[N12-SX] hexagonal Ca2Cu2PAs [P-6m2], (11-20) face, 6.1 Å thick film: electron affinity = 3.16 eV
[GGA-PBEsol] orthorhombic HfZr3NbN5 [Imm2], (0 1 0) face, 6.8 Å thick film: density of states within about 0.2 eV of the Fermi level = 0.372 states/eV per atom
[rev-vdW-DF2] Sr3In2As4 [C2/m], (110) surface, 12.1 Å film (remark: doubtful: it includes the strain energy of another functional's geometry): surface energy = 0.66 J/m2
[r²SCAN] Hf3Ti7Ga3Sb3 [P-62m], neutral Ga-on-Sb antisite, 32-atom cell: mean outward shift of the defect site's first shell of neighbours = -0.056 Å, largest shift of a host atom = 0.091 Å
[BEEF-vdW] tetragonal Nb2MoGa2 [P4/mbm]: density of states within about 0.2 eV of the Fermi level = 0.376 states/eV per atom
[GGA-PBEsol] monoclinic ScMnO3 [P21/c], substitutional N impurity at the O site (site 1 of 3), site fraction 1/24 (remark: not the ground state): net spin moment of the cell = 30.96 μB, largest spin moment on one atom = 3.413 μB
[PET-OMAD-S (machine-learned potential)] cubic Ti2NbIn [Fm-3m] (remark: without LO-TO splitting): highest zone-center phonon = 236 cm-1
[r²SCAN] monoclinic Cd4ZnHgS6 [Cm]: volume = 24.5 Å³/atom
[PET-OMat-S (machine-learned potential)] tetragonal MgNiN [P4/mmm]: lowest optical phonon at the zone centre (negative if imaginary) = 206.9 cm⁻¹
[DD-RSH-CAM] monoclinic Cu2Al2SSe3 [C2], substitutional Co impurity at the Cu site, x_Co = 12.5%: calculated widest gap near the Fermi level = 2.263 eV, calculated gap between filled and empty levels = 2.263 eV, net spin moment of the cell = 2 μB, largest spin moment on one atom = 1.972 μB
[rMS-RPBEl] Y4RuPt3 [P4/mmm]: density of states within about 0.4 eV of the Fermi level = 0.432 states/eV per atom
[rVV10] monoclinic ordered PtSe1.5Te0.5 [P2/m], free-standing 2D crystal, 2 layers thick: cleavage energy = 0.63 J/m2
[r²SCAN] orthorhombic KNbO3 [Amm2], substitutional Mo impurity at the Nb site, site fraction 1/6: lattice constant a = 3.974 Å, lattice constant b = 5.663 Å, lattice constant c = 5.664 Å, mean distance from the doped site to its 6 nearest neighbours = 1.955 Å, change in volume per atom = -2.064 %
[r²SCAN+rVV10] orthorhombic MgCdZnTe3 [Imm2]: volume = 32.0 Å³/atom
[GGA-PBEsol] rhombohedral BaCu4As2 [R-3m], neutral Cu vacancy defect (13-fold site), 28 atoms per supercell, pure elements as reference: formation energy = 0.24 eV
[r²SCAN] triclinic Hf4Pt4Zn3Cd [P-1]: formation energy = -0.88 eV/atom
[r²SCAN] In3Se4 [R-3m], Hf substituting for In (6-fold site), 1 in 12: density of states within about 0.4 eV of the Fermi level = 0.321 states/eV per atom
[GGA-PBEsol] triclinic CdAl2S3Se [P1], substitutional P impurity at the Se site, site fraction 1/5: substitution energy = 2.12 eV
[HSE] orthorhombic B5P2AsSb2 [Imm2], (0 1 0) face, 6.8 Å thick film: calculated band gap = 0.77 eV
[MACE-MPA-0+D3(BJ) (machine-learned potential)] orthorhombic In7GaP4As4 [Pmm2], neutral P on the As site (next to 4 In), 32 atoms per supercell, pure elements as reference: formation energy = -0.02 eV
[GGA-PBEsol] orthorhombic Rb2PdO2 [Cmc21], (0 1 0) face, 16.8 Å thick film: ionization potential = 1.82 eV
[HSE] cubic TiCu2Al [Fm-3m], (1 1 0) face, 6.3 Å thick film: density of states within about 0.2 eV of the Fermi level = 0.568 states/eV per atom
[r²SCAN] SrBiO2Br [P21/m], (010) surface, 6.4 Å film (remark: doubtful: the cell's symmetry or starting geometry may have kept it from a lower structure): calculated band gap = 3.57 eV
[HSE] artroeite (H2PbAlO2F3), neutral native F interstitial, 36-site supercell: largest shift of a host atom = 0.540 Å
[DFT-LDA] Nb5In [P4/mmm], neutral Nb vacancy (next to 14 Nb), 24-atom cell, In-rich (remark: doubtful: it includes the strain energy of another functional's geometry): formation energy = 4.27 eV
[GGA-PBEsol] tetragonal RhGaO4 [I41md], (1 0 0) face, 9.5 Å thick film: surface energy = 1.15 J/m2
[r²SCAN+rVV10] WMo2VTe8 [Pmm2], P substituting for Te (site 3 of 4), 1 in 16: density of states within about 0.4 eV of the Fermi level = 0.320 states/eV per atom, spin polarisation near the Fermi level = -2.45 %, net spin moment of the cell = 1.025 μB, largest spin moment on one atom = 0.954 μB
[r²SCAN] tetragonal HfRh2Ga [I4/mmm], substitutional Ru impurity at the Rh site, site fraction 1/16: lattice constant a = 4.235 Å, lattice constant c = 6.812 Å, mean distance from the doped site to its 12 nearest neighbours = 2.810 Å, change in volume per atom = -0.057 %
[GGA-PBEsol] LuPtAl [Pnma], neutral Lu vacancy, 24-atom cell, from the pure elements: formation energy = 3.32 eV
[r²SCAN] monoclinic Ca2Nb2O7 [C2/m], substitutional Bi impurity at the Ca site, site fraction 1/6 (remark: doubtful: the result may have an error that comes from the set-up or the analysis): largest spin moment on one atom = 0.180 μB
[r²SCAN] ZnAl2O4 spinel [Fd-3m], substitutional Ir impurity at the Zn site, site fraction 1/8 (remark: doubtful): largest spin moment on one atom = 1.766 μB
[GGA-PBEsol] Hf3Ti2S4Se6, free-standing 2D crystal: electron affinity = 5.33 eV